First-principles data

At the PBEsol level, B2FeNb (Pnma) shows a largest atomic moment of 1.16 μB, a magnetisation of 0.00 T, a size of the spin polarisation at Fermi level of 0.00 % and a lead of parallel spins over the best other order of -18 meV per magnetic atom.
According to r²SCAN+rVV10, BiNb2O7 (P1) has a volume of 12.5 Å³/atom.
According to r2SCAN, Be2Cu (P-3m1) has a calculated band gap of 0.00 eV.
According to r2SCAN, CuNiO3 (Cmmm) has a largest atomic moment of 0.66 μB, a magnetisation of 0.00 T and a size of the spin polarisation at Fermi level of 76 %.
At the r²SCAN+rVV10 level, F3Sn (P21/m) shows a density of 4.58 g/cm³ and a cohesive energy of 4.17 eV/atom.
According to r2SCAN, Mn6O12W (R-3) has a calculated least direct gap of 0.86 eV.
According to r2SCAN, AlMnO2 (R-3m) has a bulk modulus of 181 GPa.
According to r2SCAN, MoNbSn2 (C2/m) has a volume of 20.7 Å³/atom.
At the r2SCAN level, the (023) surface plane of C2Cr2Nb (Cmcm) shows a surface energy of 1.98 J/m2.
According to r2SCAN, Fe32AsSe8S23 (Cmm2) has a net moment of 0.00 μB/atom.
According to r2SCAN, In2NbRuSn3 (Pmm2) has a net moment of 0.00 μB/atom.
According to r²SCAN+rVV10, GeO5W (P-1) has a density of 7.71 g/cm³, an energy above competing phases of 57 meV/atom and a cohesive energy of 5.91 eV/atom.
At the r2SCAN level, CaCuNiTe3 (P1) shows a density of 5.87 g/cm³, an energy above competing phases of 57 meV/atom, a cohesive energy of 3.60 eV/atom and a states at Fermi level of 0.36 per eV per atom.
According to r²SCAN+rVV10, AlO7TaW (P21/c) has a calculated least direct gap of 2.91 eV.
According to r2SCAN, MoNb2O6 (P21/c) has a calculated least direct gap of 0.49 eV.
According to r²SCAN+rVV10, CuS2 (P2/m) has a shear modulus of 30 GPa and a Young's modulus of 81 GPa.
According to r2SCAN, GaSi2Zr (Cmcm) has a density of 5.15 g/cm³, an energy above competing phases of 34 meV/atom, a cohesive energy of 4.93 eV/atom and a states at Fermi level of 0.20 per eV per atom.
At the r²SCAN+rVV10 level, NbCrP3 (P4/nmm) shows a largest atomic moment of 2.64 μB, a magnetisation of 0.00 T, a size of the spin polarisation at Fermi level of 0.00 % and a lead of parallel spins over the best other order of -51 meV per magnetic atom.
According to r2SCAN, BaGe2Y (Cmcm) has a density of 5.46 g/cm³, an energy above competing phases of 52 meV/atom, a cohesive energy of 4.27 eV/atom and a states at Fermi level of 0.42 per eV per atom.
At the r²SCAN+rVV10 level, Mo2S7Te (P1) shows a density of 3.76 g/cm³, an energy above competing phases of 54 meV/atom and a cohesive energy of 4.15 eV/atom.
At the r2SCAN level, GeO3Zn2 (P-1) shows a net moment of 0.00 μB/atom.
According to r2SCAN, Hf2Mo2N (P3) has a volume of 15.5 Å³/atom.
According to r²SCAN+rVV10, AuInO5Zr (P4212) (no spin) has an energy of formation of -2.00 eV/atom.
At the r2SCAN level, Sn2C (P21) shows a net moment of 0.00 μB/atom.
At the r2SCAN level, BaMoS3 (C2/m) shows an energy of formation of -1.49 eV/atom.
According to r²SCAN+U+rVV10, CrF8V (C2/m) has an energy of formation of -2.77 eV/atom.
According to r2SCAN, BiSi3Sn3 (P3m1) has a volume of 29.3 Å³/atom.
At the r2SCAN level, HfO4W (P21/c) shows a volume of 11.8 Å³/atom.
According to r²SCAN+rVV10, the (10-10) surface of InPa2S6 (P-3) has an ionization energy of 5.43 eV.
At the r2SCAN level, LuMn2ScSi2 (P21/c) shows a bulk modulus of 94 GPa.
According to r2SCAN, CCl3Cs4N (Aem2) has a volume of 32.3 Å³/atom.
At the r²SCAN+rVV10 level, InReS3 (P-31m) shows a density of 6.45 g/cm³, an energy above competing phases of 221 meV/atom, a cohesive energy of 4.44 eV/atom and a states at Fermi level of 0.36 per eV per atom.